DFT results

According to LDA, CdAl2SeTe3 [P1, No. 1] has a harmonic mean of the directional hole effective masses of 0.748 mₑ.

According to PBEsol, Na2PH [I4mm, No. 107] has a harmonic mean of the directional hole effective masses of 0.474 mₑ, a polycrystalline shear modulus in the Voigt-Reuss-Hill approximation of 12.42 GPa, an aggregate Young's modulus Y (VRH) of 31.44 GPa, a single-crystal elastic constant C11 of 51.90 GPa and a single-crystal elastic constant C12 of 8.88 GPa.

At the r2SCAN level, Cd2Hg2SeS3 [C2, No. 5] shows a harmonic mean of the directional hole effective masses of 0.164 mₑ, a highest Gamma-point phonon wavenumber of the calculated cell of 276.3 cm^-1 and an E_mix (ref. CdHgSe2 and CdHgS2, both I-42d) of 2.768 meV atom⁻¹.

At the TASK level, AgRhSnS4 [Imma, No. 74] shows a harmonic mean of the directional hole effective masses of 0.780 mₑ.

According to PBEsol, CsAgCdO2 [C2/m, No. 12] has a harmonic mean of the directional hole effective masses of 1.426 mₑ.

At the mBJ level, LiSbTe2 [R-3m, No. 166] shows a harmonic mean of the directional hole effective masses of 0.608 mₑ.

At the r2SCAN level, CaHe2TiF6 [Fm-3m, No. 225] (remark: doubtful) shows a harmonic mean of the directional hole effective masses of 4.639 mₑ.

According to PBEsol+D3(BJ), CaAlSnH [P3m1, No. 156] has a harmonic mean of the directional hole effective masses of 0.233 mₑ.

At the HISS level, MnHfF6 [P-1] (remark: doubtful) shows a harmonic mean of the directional hole effective masses of 1.629 mₑ, a highest Gamma-point phonon wavenumber of the calculated cell of 662.8 cm^-1 and a largest on-site spin moment of 4.504 μB.

At the r2SCAN level, InGa3Al2P6 [P3m1, No. 156] shows a harmonic mean of the directional hole effective masses of 0.370 mₑ.

At the r2SCAN+SOC level, PbLaS2F [P4/nmm, No. 129] (remark: doubtful: the gap is so narrow that the bands may be inverted) shows a harmonic mean of the directional hole effective masses of 0.973 mₑ.

According to r2SCAN+D3(BJ)-ATM, Cs2TiIBr4Cl [I4mm, No. 107] has a harmonic mean of the directional hole effective masses of 0.837 mₑ, a highest Gamma-point phonon wavenumber of the calculated cell of 314.9 cm^-1 and an E_mix (ref. Cs2TiBr4Cl2 and Cs2TiI2Br4, both I4/mmm) of 5.767 meV atom⁻¹.

According to r2SCAN, Rb2MnSnS4 [I-42m] (remark: doubtful) has a harmonic mean of the directional hole effective masses of 1.742 mₑ.

At the BEEF-vdW level, HSbS2 [C2/m, No. 12] (remark: doubtful) shows a harmonic mean of the directional hole effective masses of 1.166 mₑ.

According to r2SCAN, HfGeN2O [I4mm] has a harmonic mean of the directional hole effective masses of 0.633 mₑ.

According to PBEsol, ordered Cs0.4Na0.6H [C2/m, No. 12] (remark: doubtful) has a harmonic mean of the directional hole effective masses of 1.362 mₑ.